TlLuTe2 (R-3m)
functional: DD-r2SCANH with spin-orbit coupling
calculated band gap: 1.05 eV

Hf3Tl2Se4Br6 (#148)
functional: r2SCAN+rVV10
formation energy: -1.42 eV/atom

SrNaP (#189)
functional: G0W0 with the Wannier-Mott model (from r2SCAN)
remark: with the binding by the Wannier-Mott model
calculated optical gap by G0W0 and the Bethe-Salpeter equation: 2.43 eV

BiAs2Te3I3 (R3)
functional: r2SCAN+rVV10
calculated band gap: 1.27 eV